First-principles data

| Compound | Symmetry | Theory | Remark | Result |
|---|---|---|---|---|
| V4ZnSnC2 | P-6m2 | PBEsol | - | average volume per atom 12 Å³/atom |
| ordered SrZr0.5Ti0.5O3 | Pm | SevenNet-0 (machine-learned potential) | - | formation enthalpy -3.2 eV atom⁻¹ |
| ordered BeZn2STe0.5Se1.5 | C2 | r²SCAN | - | average volume per atom 21 Å³/atom |
| ordered In1.25Ga0.25Al0.5O3 | P1 | PBEsol | - | polycrystalline shear wave velocity 3.357 km s⁻¹; Debye temperature from elastic constants 495.7 K |
| Sc2HfRu2 | P-3m1 | r²SCAN | - | formation enthalpy -0.4 eV atom⁻¹ |
| Al2Ru | Fm-3m | r²SCAN | - | minimum optical phonon frequency ω_min at the Γ point (imaginary modes negative) 259.0 cm⁻¹ |
| Sr2CaZr3N6 | C2/m | PBEsol | - | polycrystalline shear wave velocity 4.572 km s⁻¹; Debye temperature from elastic constants 626.3 K |
| CuPt6Sc | P4/mmm | PBEsol | - | bulk modulus B0 241 GPa |
| Cs3Br2I | P-3m1 | rSCAN | doubtful: it includes the strain energy of another functional's geometry | formation enthalpy -2.0 eV atom⁻¹ |
| MgY2O4 | Fd-3m | r²SCAN | - | ρ 4.407 g/cm3; ⟨dNN⟩ 2.150 Å; lattice parameter along the a axis 9.292 Å; Mg-site bond length averaged over the 4 nearest neighbours 2.101 Å |
| Al2Ga3BP6 | Pmm2 | vdW-DF2 | - | electron band mass 0.41 m₀ |
| Ti2TaGe6 | C222 | PBEsol | - | room-temperature resistivity 18 micro-ohm cm |